According to DFT (PBEsol), Al$_{7}$As$_{6}$Ga$_{2}$P$_{3}$ in Cm, no. 8 has a shortest As–neighbor distance in the first coordination shell of 2.437 Å and a largest As–ligand distance in the first coordination shell of 2.457 Å.

According to DFT (PBEsol), As3Sb in Pm has a shortest As–neighbor distance in the first coordination shell of 2.514 Å and a largest As–ligand distance in the first coordination shell of 3.262 Å.